Compound & Symmetry & Case & Functional & Remark & Result \\
\hline
HfSiO4 on Si(001) & - & mean line of the regular O atoms inside the amorphous HfSiO4 in a stack & PBEsol on HSE06 geometries & one small model of the interface & spread (standard deviation) of initial-state 1s core-level shifts among oxygen atoms 0.43 eV \\
orthorhombic TiSi2 & Fddd & N at an interstitial site, lowest-energy site, N coordinated by 2 Si and 1 Ti & r2SCAN & - & shortest nitrogen-silicon distance 1.74 Å; shortest nitrogen-titanium distance 1.89 Å; distance from N to the nearest ideal Si lattice site 1.45 Å \\
the gas-phase reaction B(OiPr)3 → B(OH)(OiPr)2 + propene & - & - & PBE0-D3(BJ) & not checked against measurements & H_TS − H_reactants at 298 K, single step 253.2 kJ/mol; entropy of activation at 298 K and 1 bar (one step) 14 J/(mol K) \\
θ-Al2O3 & C2/m & F substitutional on O, lowest formation energy configuration for each q & HSE06 & not checked against measurements & CTL (+1/-1) referenced to the valence band edge, cell volume changed hydrostatically by -1.5% 6.141 eV; CTL (+1/-1) referenced to the valence band edge, cell volume changed hydrostatically by +1.5% 6.046 eV; thermodynamic transition level ε(+1/-1) relative to the valence band maximum under +2% biaxial strain in the (001) plane 5.893 eV; defect level E(+1/-1) − E_v, uniaxially stressed along [100] to -1% strain 6.110 eV; defect level E(+1/-1) − E_v, uniaxially stressed along [100] to +1% strain 6.076 eV \\
gas-phase SnH homolysis to Sn and H & - & - & B2GP-PLYP-D3(BJ)//ωB97X-D3(BJ) & not checked against measurements; an atom's spin-orbit lowering may be too small & bond dissociation energy at 0 K 2.45 eV \\
Al/Ni-terminated D513 Ni2Al3(10-10) with a flat, clean surface & - & cut with its top layer 1.16 Å above the next (Al/Ni) layer, primitive surface cell & LAK + Boltzmann transport & the same calculation in r2SCAN missed its lab check on pure metals & non-specularity 1 − p of electron scattering (0 if specular) 0.143; (ρ_film − ρ_0)·t/2 for a thick film with two identical surfaces, averaged over current directions 4.61 μΩ cm nm; dρ/d(1/t) per surface in the thick-film limit, J ∥ [1-210] 2.17 μΩ cm nm; dρ/d(1/t) per surface in the thick-film limit, J ∥ [0001] 7.05 μΩ cm nm; pre-relaxation diffuseness 1 - p of electron scattering (0 if perfectly specular) 0.157; dρ/d(1/t) per surface in the thick-film limit for specularity parameter p = 0 32.17 μΩ cm nm \\
amorphous In-Ga-Zn oxide (In:Ga:Zn = 10:1:1) & - & O atom (bonded to 2 In and 2 Zn; 3.31 Å from the defect) at an O vacancy (charge +2; the missing O was bonded to 2 In and 1 Zn; nearest metals In at 2.1 Å, Zn at 2.2 Å, In at 2.6 Å, In at 3.3 Å and In at 3.4 Å) & r2SCAN & such values missed their lab check; a learned potential made the glass & nuclear quadrupole coupling constant C_Q of ¹⁷O 1.64 MHz; η (EFG) 0.10 \\
AlHMe2 adsorbed on Ir(111), with a quarter layer of O in fcc hollows (2×2) & - & coverage 0.98 per nm², reacted: split into AlCH3 (on Ir and O), H (on Ir) and CH3 (on O), 1 Al-H and 1 Al-C bonds opened & vdW-DF2 & not checked against measurements; counts from the monomer, though the vapour can be largely dimers & adsorption energy with surface reaction, referenced to the gas-phase molecule (exothermic negative) -3.11 eV \\
Cu atom dissolved interstitially in amorphous HfO2 & - & total charge -1, E_F halfway between the band edges, sample mean over cells with the metal at each cell's lowest-energy site & r2SCAN & not checked against measurements; a learned potential made the glass; charge or spin leaves the guest in some cells; the glass settled further in some cells & solution energy with bulk copper as the reference state 3.28 eV; solution energy with a gas-phase Cu atom as reference -0.62 eV \\
interstitial Cu atom in sp²-bonded a-BN & - & total charge -1, E_F halfway between the band edges, sample mean over cells with the metal at each cell's lowest-energy site & PBEsol on r2SCAN geometries & not checked against measurements; the glass is a bond-switching model; the glass settled further in some cells & solution energy with bulk copper as the reference state 1.37 eV; solution energy with a gas-phase Cu atom as reference -2.71 eV \\
second transition state of attack by aqueous HF with H3O⁺ on the SiO2 model cluster SiF3-OSi(OH)3 (Si–O cleavage pathway) & - & 3 further explicit waters, etchant at 1 mol/L, its parts already together, associative path; at this point: Si-O forms & ωB97M-V/SMD//B3LYP-D4 & - & Wiberg bond order between the central Si and the leaving O 0.62; intrinsic atomic orbital (IAO) charge on the Si center 2.04 e; leaving O atom charge (IAO) -1.03 e; Wiberg bond order of the Si–O bond being formed 0.08 \\
InGaZnO4 in the amorphous state & - & Zn atom (bonded to 4 O; 3.15 Å from the defect) at an O vacancy holding two H (charge 0; as two H on metals; the missing O was bonded to 3 In and 1 Zn; nearest metals In at 1.8 Å, Zn at 2.0 Å, In at 2.2 Å, In at 2.6 Å and Ga at 3.5 Å) & LAK on r2SCAN geometries & such values missed their lab check; a learned potential made the glass; includes a lasting rearrangement of the glass; the sign means little, as η is near 1 & electric quadrupole interaction constant C_Q(⁶⁷Zn) -15.5 MHz \\
the gas-phase reaction Si(OH)(OtBu)3 → Si(OtBu)3 + OH & - & - & a collision-limit estimate on PBE0-D3(BJ) & not checked against measurements & upper-bound log10 k(p→∞) at 200 °C, with k in s⁻¹ -42.2; upper-bound log10 k(p→∞) at 300 °C, with k in s⁻¹ -31.6; upper-bound log10 k(p→∞) at 400 °C, with k in s⁻¹ -24.2 \\
cubic La3Te4 & I-43d & after r2SCAN structural relaxation & LAK + Boltzmann transport with a constant mean free path & not checked against measurements; without dispersion, so weakly bound layers or chains may lie too far apart & orbital magnetoresistance with the field perpendicular to the current (three-axis average, field × mean free path = 100 T nm) 0.60 %; orbital magnetoresistance with the field perpendicular to the current (three-axis average, field × mean free path = 1000 T nm) 13 %; longitudinal orbital MR (three-axis average, field × mean free path = 100 T nm) 0.32 %; longitudinal orbital MR (three-axis average, field × mean free path = 1000 T nm) 5.3 % \\
bare Ru(0001) & - & reaction Ti(NMe2)4 → Ti(NMe2)3* + NMe2* (Ti(NMe2)4 = tetrakis(dimethylamido)titanium) at a full inhibitor layer of acetylacetone (enol) (bound by Hacac → C5H7O2* + ½ H2; 2.5 per nm²), less one molecule per cell,, 1.57 nm² cell, gas at 10 Pa & transition-state theory on optB88-vdW//r2SCAN+rVV10 & not checked against measurements; from a constrained structure, not a true saddle; the inhibitors move aside, over an unknown barrier; with estimated vibrations & lg(k/s⁻¹) for the reaction starting from the adsorbed state, 250 °C -9.8 \\
monoclinic B4C & Cm & H substitutional on C, 2a site, 4-fold coordinated by B, average neighbour distance 1.56 Å, with elemental reservoirs & rev-vdW-DF2 with HSE06 band edges & not checked against measurements & defect formation energy E^f for a mid-gap Fermi level 1.63 eV; ground-state defect charge for E_F − E_V = E_g/2 -1 e \\
clean W(110) & - & reaction [C5H4N]* + Hf(NMe2)4 → NMe2* + [C5H4N]Hf(NMe2)3* (Hf(NMe2)4 = tetrakis(dimethylamido)hafnium) at a full inhibitor layer of pyridine (bound by pyridine → C5H4N* + ½ H2; 4.7 per nm²), less one molecule per cell,, 1.48 nm² surface unit cell, gas-phase pressure of 10 Pa & transition-state theory on rev-vdW-DF2//r2SCAN+rVV10 & not checked against measurements; from a constrained structure, not a true saddle; the product can fall back, so it assumes a further step that takes 1 s; the true top may be higher; with estimated vibrations & log10 of the site-normalized net reaction rate in s⁻¹ at 150 °C, with competing channels neglected -17.1; log10 of the site-normalized net reaction rate in s⁻¹ at 250 °C, with competing channels neglected -17.6; log10 of the site-normalized net reaction rate in s⁻¹ at 350 °C, with competing channels neglected -17.9 \\
aqueous conversion of [Cr(HPO4)(H2O)5]⁺ (octahedral, quartet, ligand bound by 1 phosphoryl O, protonated at phosphoryl O) to [Cr(HPO4)(H2O)4]⁺ (octahedral, quartet, ligand bound by 2 phosphoryl O, protonated at phosphoryl O) & - & balanced by liquid water; ligand, in any protonation state: phosphate & PBE0-D3(BJ)/SMD//B3LYP-D4 with no outer waters & not checked against measurements & change in standard Gibbs free energy at 25 °C 9.6 kJ/mol \\
gas-phase dissociation MgCp(SMe)⁻ → Mg(SMe) + Cp⁻ & - & - & ωB97M-V//ωB97X-D3(BJ) & not checked against measurements & dissociation energy (T = 0 K) 1.99 eV \\
slab of GaN with Si3N4-covered polar faces & - & N atom (bonded to 2 Si at 1.69 Å with an angle of 131°; 4.8 Å from the defect's centre; 1.6 Å into the amorphous Si3N4 from the interface at the N face (000-1) of GaN) at an N vacancy (charge -1; 5.5 Å into the amorphous Si3N4 from the interface at the Ga face (0001) of GaN) in a stack & HSE06 & one small model of the interface; includes a wider rearrangement of the stack; atoms move off their sites; a bond of the stack has broken & ground-state intrinsic atomic orbital charge q_IAO of N -1.19 e \\
orthorhombic Ag3Sb & Pmmn & after r2SCAN structural relaxation, unit cell with a < c < b & r2SCAN & - & mean Fermi velocity v_F 6.80 ×10⁵ m/s \\
Ge(110) with H termination away from the reaction site & - & reaction Cl* + H* → HCl(g) (recombinative desorption) at two bonded surface atoms (Ge-Cl and Sn-H), slab model with a 1.36 nm² lateral cell & HSE06-D3(BJ)//r2SCAN+rVV10 with a ωB97M-V cluster correction & not checked against measurements & energy change of reaction, final state = separated products 1.81 eV; ΔE_r to the adsorbed product state, prior to desorption 1.50 eV; ΔE_des of the gaseous product 0.30 eV \\
bare CoSi2(111) slab whose topmost trilayer is Si–Co–Si & - & Br atom (bonded to Si and Co of the surface) of adsorbed atomic Br, surface coverage 0.91 nm⁻² & r2SCAN ΔSCF on r2SCAN+rVV10 geometries & its lab check passed, but had no case like this & Br 3d5/2 BE (vs. E_F, one-point calibration to experiment) 68.97 eV \\
bond scission in CHNH2* yielding CNH2* + H* on Si-terminated TiSi(210) (axes chosen so that b < c < a) & - & - & r2SCAN+rVV10//rev-vdW-DF2 & not checked against measurements & ΔE of reaction with adsorbates at infinite separation 0.42 eV \\
N_Te defect in a free-standing 2H-MoTe2 monolayer & - & - & HSE06 & such sites, shapes and spins missed their lab check & total spin magnetization for charge state +1 0.0 μB; nearest-neighbour N–Mo distance in charge state +1 1.96 Å; N Bader charge, charge state +1 -1.20 e; total spin magnetization for charge state 0 1 μB; nearest-neighbour N–Mo distance in charge state 0 1.98 Å; N Bader charge, charge state 0 -1.21 e \\
CHCHC(CHC)CHC* → CCHC(CHC)CHC* + H* on Ni(111) & - & - & r2SCAN+rVV10//rev-vdW-DF2 & not checked against measurements & ΔE of reaction with adsorbates at infinite separation 0.12 eV \\
bilayer of H-WSTe (S-W-Te from the bottom) on MoSe2 in AbA AcA stacking & - & sites labeled bottom to top, uppercase for anions and lowercase for cations, strained to the same lattice parameter & HSE06-D3(BJ) on r2SCAN+rVV10 geometries & not checked against measurements; sensitive to the layer spacing, which this method didn't relax & ΔE_tot w.r.t. AbA BaB stacking 128.52 meV per unit cell \\
silicon (100) surface in the 2×1 reconstruction with one hydrogen atom bonded to each dimer atom & - & O atom (in CH3O; bonded to C, and to Si of the surface) of reacted HCHO (turned into CH3O (with H from the slab, on Si)), surface coverage 0.85 nm⁻² & r2SCAN ΔSCF on r2SCAN+rVV10 geometries & other products may be lower & O 1s core ionization energy (relative to the vacuum level of the surface with no adsorbate, calibrated using one experimental peak) 536.39 eV \\
Ca2MgPd2 & Immm & r2SCAN structure, axes a < b < c & PBEsol & - & product of bulk resistivity and electron mean free path for current along a, with constant mean free path 12.9 ×10⁻¹⁶ Ω m²; ρλ along the b axis at constant λ 13.9 ×10⁻¹⁶ Ω m²; (ρ₀λ)_c, constant mean free path 17.6 ×10⁻¹⁶ Ω m²; ρλ (constant λ, from direction-averaged σ) 14.5 ×10⁻¹⁶ Ω m² \\
fluorinated monoclinic ZrO2(001), with 7.5 bridging F per nm² & - & recoil ejection of F from the surface, outward normal impulse on an outermost fluorine atom bound to the surface via 2 zirconium neighbors, recoil energy 8.43 eV, one trajectory in a 1.07 nm² simulation cell at 0 K & r2SCAN molecular dynamics & the fragment may still share charge with the slab where its flight was stopped & potential energy gained by the system at time 56.61 fs 5.98 eV \\
amorphous indium gallium zinc oxide with an atomic ratio of In:Ga:Zn = 2:1:2 & - & In atom (neighbours O at 2.06, 2.08, 2.13, 2.20 and 2.28 Å; nearest metal Zn at 3.10 Å; 2.53 Å from the defect) at interstitial H (charge +1; as a hydroxyl; nearest metals In at 2.5 Å, Zn at 2.7 Å, In at 2.8 Å, Ga at 2.9 Å and In at 3.1 Å) & r2SCAN & such values missed their lab check, which had only other elements; a learned potential made the glass; the sign means little, as η is near 1 & ¹¹⁵In quadrupole coupling C_Q (eQV_zz/h) 338 MHz; η (EFG) 0.98 \\
gaseous POBr2 & - & name: dibromooxophosphorus & ωB97M-V//ωB97X-D3(BJ) & - & Br 4p weight in the hole orbital created by vertical ionization 38 %; P 3p weight in the hole orbital created by vertical ionization 21 %; O 2p weight in the hole orbital created by vertical ionization 20 %; P 3s weight in the hole orbital created by vertical ionization 17 %; fraction of the orbital vacated by vertical ionization not spanned by the occupied free-atom shells 4 %; hole-orbital RMS radius (vertical ionisation) 2.0 Å \\